Simulation summary

According to ωB97X-D3(BJ), the gas-phase proton-transfer reaction GaH2(CH3) + H2 → GaH3 + CH4 has a length of the newly formed Ga–H bond in the first product of 1.57 Å, a MBO of the newly formed Ga–H bond in product 1 of 0.96, a Hirshfeld partial charge on the Ga atom of the first product of 0.40 e, a H–C internuclear separation for the new bond in the second-listed product of 1.10 Å and a Mayer bond order (MBO) of the newly formed H–C bond in the second product of 1.00.